Simulation summary

Ti2Al3 (R-3m), on the lattice of Co2Al3 | PBEsol | density of states within about 0.2 eV of the Fermi energy 0.916 states/eV per atom | free-carrier plasma energy averaged over all directions 4.996 eV | intraband plasma frequency ω$_p$ (E ∥ ab) 5.543 eV | Drude plasma energy ħω_p along the c axis 3.664 eV | ρ$_{0λ}$ averaged over transport directions 7.762 10⁻¹⁶ Ω m² | product of resistivity and electron mean free path in the ab plane 6.638 10⁻¹⁶ Ω m²
BiMn$_2$SbO$_6$ (R3, rhombohedral), (0001) biaxial strain, ε = +2.25% | PET-OMat-S (machine-learned potential) | volume 14 Å³ per atom
LiMnBi2 (P4/nmm) | PBEsol (remark: not the ground state) | magnetic moment per atom 0.8 μB per atom
ZrO2 (P42/nmc), -0.75% uniaxial strain along [110] | GW (G₀W₀@PBE) | computed E$_g$ 5.6 eV; vs experimental value: unstrained ZrO2 (tetragonal, P42/nmc): band gap 5.8 eV
HgClI (P-4m2, tetragonal) | PBE+D3(BJ) | computed smallest valence-to-conduction band gap at the same k-point 0.743 eV
LiMg$_2$Pt (Fm-3m, cubic) | LDA | formation energy from the elements -0.6 eV/atom
ordered Al$_{0.25}$Ga$_{0.75}$As (Cm, monoclinic), ordering with Cm symmetry, 46% of pairs unlike | PET-OMAD-S (machine-learned potential) | E − E(Cm order, 42% unlike pairs) 0.314 meV/atom
rock salt zirconium carbide (Fm-3m, cubic), (110) biaxial strain, ε = +0.8% | PBE | density of states within about 0.2 eV of the Fermi energy 0.154 states/eV per atom | mean Fermi speed 5.508 10⁵ m/s
HfZrGe$_2$O$_8$ (I-4, tetragonal), (001) biaxial strain, ε = -1% | r2SCAN | strain perpendicular to the (001) plane 0.879 %
SnBi (Cmce, orthorhombic), -2.25% axial strain along [010] at fixed cross-section | RPBE | density of states within about 0.2 eV of the Fermi energy 0.543 states/eV per atom
HfWN (P31m, trigonal) | r2SCAN | density of states within about 0.2 eV of the Fermi energy 0.278 states/eV per atom
PbTiS3 (R3m), +1% uniaxial strain along [11-20] | rev-vdW-DF2 | E$_{strained}$ − E$_{unstrained}$ 0.533 meV/atom | uniaxial stress (tension positive) 0.841 GPa